We ran r²SCAN on Sr₅N₂Se₂ [C2/m, no. 12] (at 8 GPa) (remark: doubtful) and found that its me* is 0.30 m0. We ran MVS on ZrSn₃SSe₇ [P3m1, no. 156] and found that its me* is 0.53 m0. We ran PBEsol on KH₂PO₃S [Cm, no. 8] (+1% equibiaxial strain in (001)) and found that its me* is 0.45 m0. When SrS₃ (strontium trisulfide) [Aea2, no. 41] (-2.4% equibiaxial strain in (001)) is calculated with LDA, the me* is 0.60 m0. We ran r²SCAN on Mg7Se5Te2 [R3m] and found that its me* is 0.22 m0. We ran AM05 on BeZn₃Se₂Te₂ [Pmm2, no. 25] and found that its me* is 0.13 m0. When Pb₂ZnSSe₂ [Cmc2₁, no. 36] is calculated with AM05, the me* is 0.27 m0. When ordered Bi₂S₀.₅Se₀.₅Te₂ [Cm, no. 8] is calculated with HSE06+D3(BJ), the me* is 0.16 m0. We ran mBJ on BaSrLaNbO₆ [Cm, no. 8] (remark: doubtful) and found that its me* is 1.50 m0. We ran MVS on Fr2AsOF5 [I4mm] (-0.8% uniaxial strain along [110]) and found that its me* is 0.69 m0. When ordered Hf₀.₅Ti₀.₅MoO₅ [P-1, no. 2] ([001] axis strained uniaxially by +2.4%) is calculated with r²SCAN+rVV10, the me* is 1.19 m0. When wurtz-stannite AgCd₂GaS₄ ([001] axis strained uniaxially by -1.2%) is calculated with PBEsol, the me* is 0.13 m0.